{"compound": "gaseous OsBr4⁺", "system": "doublet, cation of: osmium tetrabromide", "method": "ωB97X-D3(BJ)", "Os–Br distance (center to ligand) [Å]": 2.280, "minimum Br-Os-Br angle [°]": 108, "widest Br–Os–Br angle [°]": 110}